First-principles data

| crystal | system | functional | remark | initial-state O 1s core-level binding-energy shift relative to the perfect crystal (single atom 2.1 Å from the defect center, lower value of the 2 inequivalent sites at that distance) [eV] | initial-state O 1s core-level shift (CLS, binding-energy scale) from pristine bulk for one atom in the shell 2.1 Å from the defect center, higher in value of the shell's 2 site classes [eV] | initial-state O 1s core-level binding-energy shift relative to the perfect crystal (single atom 2.2 Å from the defect center, lower value of the 2 inequivalent sites at that distance) [eV] | initial-state O 1s core-level shift (CLS, binding-energy scale) from pristine bulk for one atom in the shell 2.2 Å from the defect center, higher in value of the shell's 2 site classes [eV] | initial-state O 1s core-level shift ΔEB with respect to the perfect crystal for the atom at 3.3 Å from the defect centre [eV] | initial-state O 1s core-level binding energy shift relative to the pristine crystal, averaged over 2 atoms at 3.4 Å from the defect center (lower value of 2 inequivalent site types at that distance) [eV] |
|---|---|---|---|---|---|---|---|---|---|
| alpha-quartz SiO₂ | Hg_Si center, net charge -2 e | r2SCAN meta-GGA | such values missed their lab check | -3.37 | -3.13 | -3.93 | -3.65 | -1.32 | -1.66 |